Simulation summary

Task: estimate the an optimally tuned hybrid (PBE-based) result for Be2PH in R-3m.
Answer: excess of the minimum direct energy gap over Eg as predicted by the optimally tuned hybrid 0.93 eV, tuned amount of Fock exchange in the short range 26.0 % and spread of the WF selected for tuning 2.65 Å²

Q: What does r2SCAN0 give for Rb3ReO5 in P2_1/c?
A: The computed direct band gap is 5.40 eV, the density is 4.42 g/cm3 and the ΔE vs. competing phases is 24 meV atom⁻¹.